crystal; symmetry; case; theory; remark; theoretical VBM–CBM gap [eV]
MnHgSeTe (11-20); P3m1; 6.6-Å-thick slab; DFT-LDA; not the ground state; 0.24